Computed values

Crystal & Space group & Case & Theory & Remark & O 1s core-level shift relative to the same site in the perfect crystal [eV] & ΔE$_{B}$(O 1s) relative to the perfect-crystal O site average [eV] & Initial-state contribution to the O 1s core-level shift relative to the same site in the perfect crystal [eV] & Final-state term of the O 1s CLS (referenced to the equivalent site in the defect-free bulk) [eV] \\
\hline
monoclinic hafnia & P2$_{1}$/c, no. 14 & Ir substitutional on Hf (IrHf), charge -3, atom: O with 2 Hf at 1.98 to 2.10 Å and 1 Ir at 2.01 Å, 2.0 Å from the defect & r²SCAN ΔSCF & such values missed their lab check & -0.68 & -0.93 & -0.48 & -0.20 \\